Calculated properties

Calculations on N_{O}–N_{O} in monoclinic hafnia (lowest-energy configuration for each charge state) with DD-r2SCAN (remark: the spin is unsure; the supercell may bias an open shell's anisotropy; not checked against measurements) yield a min eig(P_ij), elastic dipole tensor, q = +2, E_F − E_VBM = 0 (positive for expansion) of 1.3 eV, a median eigenvalue of P_ij for q = +2 and E_F = E_v (positive = lattice expansion) of 5.9 eV and a highest elastic dipole principal value for the defect with charge +2, Fermi level at the top of the valence band (expansion positive) of 11.7 eV.